Calculated properties

According to DFT-r2SCAN, Ga2Pd2YCa (space group P-3m1) has a principal EFG component Vzz at the Ca site of -1.76 ×10²¹ V/m², an asymmetry parameter η of the Ca EFG tensor of 0.00, an abs(CQ) for Ca of 1.74 MHz, a frequency of the uppermost Ca NQR line of 0.372 MHz, a principal EFG component Vzz at the Y site of -2.09 ×10²¹ V/m² and an asymmetry parameter η of the Y EFG tensor of 0.00.
At the r²SCAN+rVV10 level, Sn3As2Te6 (space group R-3m) shows a C11 of 86.5 GPa, a C12 of 24.7 GPa, a C13 of 28.6 GPa, a C33 of 47.3 GPa, a C44 of 40.6 GPa and a C14 of -18.1 GPa.
At the DFT-r2SCAN level, Al2Ag3Sr (space group Cmcm) shows a hyperbolic window width of 0.00 eV and an average interband ε₂ between 800 and 2500 nm of 33.
At the DFT-r2SCAN level, La4Al3Si (space group Pmm2) shows a mean Bader atomic volume of lanthanum of 27.5 Å3, a mean Bader atomic volume of aluminum of 28.7 Å3 and a mean Bader atomic volume of silicon of 34.3 Å3.